First-principles data

Formula, Symmetry, System, Theory, Remark, Result
bare Ru(0001), -, "bis(cyclopentadienyl)ruthenium adsorbed on a full inhibitor layer of 3-hexyne (bound by hexyne → C6H9* + ½ H2; 3.2 per nm²), 1.57 nm² cell", transition-state theory on r²SCAN+rVV10, not checked against measurements; with estimated vibrations, activation energy of non-dissociative desorption at 250 °C (Arrhenius) 0.56 eV; log10 of the prefactor of molecular desorption in s⁻¹ at 250 °C 16.3; log10 of the molecular desorption rate constant in s⁻¹ at 150 °C 9.6; log10 of the molecular desorption rate constant in s⁻¹ at 250 °C 10.9; log10 of the molecular desorption rate constant in s⁻¹ at 350 °C 11.7
PhEt adsorbed on Mo(321), -, PhEt: ethylbenzene, rev-vdW-DF2, -, shortest adsorbate-to-substrate C–Mo bond distance 2.22 Å; shortest adsorbate-to-substrate H–Mo bond distance 2.11 Å; longest carbon-carbon bond length in the adsorbate 1.53 Å; d_C–H of the adsorbed species 1.15 Å
InGaZnO4, "P2/m, No. 10", "(Al_Ga–F_i) defect complex, Ga and Zn ordered in rows, charge 0, spin 1/2, about C1 symmetry, nucleus: In with 6 O at 2.14 to 2.25 Å, 4.94 Å from the atom with the most spin", DD-PBE0 on HSE06 geometries, the isotropic part lacks core polarization, A_iso(¹¹⁵In) -6.06 MHz; ¹¹⁵In anisotropic HF coupling A_aniso (A∥ = A_iso + 2A_aniso) 0.24 MHz
amorphous SiO2 with 4.1 OH/nm², -, "reaction O-H* + Ru(tmm)(CO)3 → O-Ru(CO)3(tmm·H)* (Ru(tmm)(CO)3 = tricarbonyl(trimethylenemethane)ruthenium) at a full inhibitor layer of (3-aminopropyl)triethoxysilane (bound by APTES + H* → SiC7H18NO2* + C2H6O; 1.4 per nm²), 1.45 nm² supercell", HSE06-D3(BJ)//r²SCAN+rVV10, not checked against measurements; one patch of a glass that a learned potential made; the slab has a lower form, "ΔE, separated reactants → adsorbed products 0.35 eV"
bare RuAl(110), -, "surface Ru atom (bonded to H, 6 Al and 4 Ru; 0.1 Å above the adsorbate-free surface's top heavy atom; one of 2 alike) beside intact adsorbed GaEt3, coverage 1.00 per nm²", PBEsol ΔSCF on r²SCAN+rVV10 geometries, "its lab check passed, but had no case like this; partly dissociated, with a bond stretched by over 18%; its calibration, in a metal, may not carry over; at best metastable, as a reacted form is lower", Ru 3d5/2 core-level binding energy relative to E_F (calibrated against one experimental peak) 278.60 eV
AlSb, F-43m, "30° Shockley partial, Burgers vector 1/6⟨112⟩, line along ⟨110⟩, glide plane (111), core structure: glide set, with its core atoms paired along the line, dipole array with cores 21 Å apart", dielectric-dependent r²SCAN hybrid on r²SCAN geometries, the same calculation in HSE06 missed its lab check, "highest occupied level relative to the bulk VBM, over both cores (bulk band gap 1.92 eV) 0.14 eV; lowest unoccupied level relative to the bulk VBM (over both cores, bulk band gap 1.92 eV) 1.39 eV"
amorphous oxide with a metal composition of In:Ga:Zn = 1:2:1, -, "O atom (bonded to 1 In, 1 Ga and 1 Zn; 2.69 Å from the defect) at an O vacancy holding one H (charge +1; as H on metal; the missing O was bonded to 1 In, 2 Ga and 1 Zn; nearest metals Zn at 1.9 Å, In at 2.0 Å, Ga at 2.4 Å, Ga at 2.9 Å and Ga at 3.2 Å)", LAK on r²SCAN geometries, such values missed their lab check; a learned potential made the glass; includes a lasting rearrangement of the glass, oxygen-17 quadrupolar coupling C_Q 4.38 MHz
Ti at the Σ11 (113)[1-10] symmetric tilt grain boundary in fcc Rh, -, "substituting on the most compressed Rh site, one solute atom per 0.84 nm²", DFT-r2SCAN, this method missed its lab check, impurity segregation energy with respect to the substitutional position in bulk Rh (negative = attractive) 0.02 eV
diffusion of the Co vacancy along the Σ9 (221)[1-10] symmetric tilt grain boundary in fluorite CoSi2, -, -, DFT-r2SCAN, not checked against measurements, "migration barrier along [1-10] 1.11 eV; migration barrier along [11-4] 2.16 eV; lowest activation energy for migration along the boundary minus that in the bulk -1.52 eV; migration barrier in the easiest direction minus the bulk's, plus the segregation energy -2.26 eV"
"Pca2₁ ZrO2 with 6.25% Gd on cation sites, compensated by vacancies on 1.56% of O sites", -, "zero stress, single Zr30Gd2O63 SQS cell, homogeneous polarization switching with polar and spacer layers interchanged", DFT-PBEsol, the same calculation in r2SCAN+rVV10 missed its lab check; real films switch at far lower fields, "intrinsic coercive field from max. dE/dP along the path, forward switching 4.9 MV/cm; backward-switching intrinsic E_c, from the steepest gradient of the energy–polarization path 4.9 MV/cm"
Ti(N(CH3)2)2Cl2 adsorbed on Al-terminated Al3Ti(110), -, -, rev-vdW-DF2, this method missed its lab check, "adsorption energy E_ads (negative = bound) -2.17 eV; ΔE_f (vs. Ti(s), CH4(g), NH3(g), HCl(g), H2(g)) -2.13 eV"
the aqueous cleavage of the Si-O bond of Si(OH)3-OGe(OH)3 (a cluster model of SiGe's oxide) by F⁻, -, "3 further explicit waters, etchant at 1 mol/L, associative path", PBE0-D3(BJ)/SMD//B3LYP-D4, this method missed its lab check; the change with temperature is unreliable, log10(k_Eyring/s⁻¹) per bond at 80 °C with 1 mol/L etchant 3.5